LiH₂I (Pmmn) by rVV10 (remark: doubtful) → hole effective mass mh* harmonically averaged over directions 0.732 m_e
LiMgP (P63mc) by GGA-PBEsol → hole effective mass mh* harmonically averaged over directions 0.414 m_e, polycrystalline shear modulus in the Voigt-Reuss-Hill approximation 29.92 GPa, Young's modulus E in the Hill approximation 74.53 GPa, stiffness matrix element C11 107.3 GPa, stiffness matrix element C12 40.53 GPa
ordered Rb₀.₅Li₀.₅TlBr₀.₅Cl₁.₅ (Pm) by r²SCAN (remark: doubtful) → hole effective mass mh* harmonically averaged over directions 1.681 m_e
LaYCu₂O₂Te₂ (P4mm) by r²SCAN → hole effective mass mh* harmonically averaged over directions 0.466 m_e
ordered Rb₀.₅K₀.₅PF₄ (C2) by r²SCAN (remark: doubtful) → hole effective mass mh* harmonically averaged over directions 6.142 m_e
InGa3S2Se4 (P1) by r²SCAN (remark: doubtful) → hole effective mass mh* harmonically averaged over directions 1.204 m_e
Ag₃Tl₂BiO₆ (C2/m) by GGA-PBEsol → hole effective mass mh* harmonically averaged over directions 2.113 m_e, polycrystalline shear modulus in the Voigt-Reuss-Hill approximation 20.54 GPa, Young's modulus E in the Hill approximation 57.66 GPa, highest phonon frequency at q = 0 for the cell used in the calculation 530.2 cm⁻¹, Poisson's ratio (Voigt–Reuss–Hill average) 0.404, polycrystalline longitudinal sound velocity 3.851 km/s
Cs2AuAs (Cmcm) by r²SCAN → hole effective mass mh* harmonically averaged over directions 0.993 m_e
ordered BaSe₀.₇₅Te₀.₂₅ (Pmmm) by MGGAC → hole effective mass mh* harmonically averaged over directions 0.577 m_e
AuAlSeS (Pma2) by optB88-vdW → hole effective mass mh* harmonically averaged over directions 0.334 m_e, polycrystalline shear modulus in the Voigt-Reuss-Hill approximation 14.47 GPa, Young's modulus E in the Hill approximation 36.39 GPa, highest phonon frequency at q = 0 for the cell used in the calculation 467.3 cm⁻¹, Poisson's ratio (Voigt–Reuss–Hill average) 0.258
ordered Cs₁.₅Na₀.₅AuAs₀.₅P₀.₅ (Pm) by GGA-PBEsol (remark: doubtful: it relaxed to a cell whose proportions differ from the given one's by over 8%) → hole effective mass mh* harmonically averaged over directions 0.623 m_e
CsHS₃ (P2₁) by HSE (remark: doubtful) → hole effective mass mh* harmonically averaged over directions 2.513 m_e